First-principles data

compound	symmetry	system	theory	result
AgCu6	R-3	(11-20) surface, 10.2 Å film	TM	density of states within about 0.2 eV of the Fermi level 0.341 states/eV per atom
cubic ZrRhCuIn intermetallic	No. 216	-	WC	density of states within about 0.2 eV of the Fermi level 0.725 states/eV per atom; mean Fermi velocity 3.495 10⁵ m/s